First-principles data

Compound	Symmetry	Case	Functional	Remark	Total spin moment per cell [Bohr magnetons]	Maximum spin magnetic moment on a single atom [Bohr magnetons]
La2Y2Lu2O9	P3m1	neutral Cu interstitial, 45-atom cell	PBE	doubtful: the moment doesn't fit the electron count, so bands are partly filled on this k-mesh	0.875	0.045